At the r²SCAN level, KCaReO5 (P4/nmm) shows a density of 3.95 g/cm^3, an energy relative to the most stable decomposition products of -1 meV/atom and a cohesive energy (E$_{coh}$) of 5.43 eV/atom. According to r²SCAN+rVV10, TiNbGe$_{4}$ (No. 22) has a density of 7.52 g/cm^3, an energy relative to the most stable decomposition products of 22 meV/atom, a cohesive energy (E$_{coh}$) of 5.05 eV/atom and a DOS at E$_{F}$ of 0.33 per eV per atom. According to r²SCAN+rVV10, BaIr$_{5}$Al$_{5}$ (No. 129) has a density of 11.30 g/cm^3, a cohesive energy (E$_{coh}$) of 6.26 eV/atom and a DOS at E$_{F}$ of 0.189 per eV per atom. According to r²SCAN, Mg2Sn3O8 (P-1) has a density of 5.83 g/cm^3, an energy relative to the most stable decomposition products of 76 meV/atom and a cohesive energy (E$_{coh}$) of 4.90 eV/atom. At the r²SCAN level, K$_{5}$Cr$_{8}$S$_{16}$ (No. 166) shows a density of 2.89 g/cm^3, an energy relative to the most stable decomposition products of 81 meV/atom, a cohesive energy (E$_{coh}$) of 3.82 eV/atom and a DOS at E$_{F}$ of 0.45 per eV per atom. According to r²SCAN+rVV10, CdInPSe (No. 160) has a density of 5.22 g/cm^3, an energy relative to the most stable decomposition products of 18 meV/atom and a cohesive energy (E$_{coh}$) of 3.08 eV/atom. At the PBEsol level, ordered In$_{0.5}$GaAl$_{0.5}$O$_{3}$ (No. 12) shows a density of 5.67 g/cm^3 and an energy relative to the most stable decomposition products of 42 meV/atom. At the r²SCAN level, CsKYSc$_{8}$Zr$_{5}$N$_{16}$ (No. 10) shows a density of 5.21 g/cm^3, a cohesive energy (E$_{coh}$) of 6.35 eV/atom and a DOS at E$_{F}$ of 0.057 per eV per atom.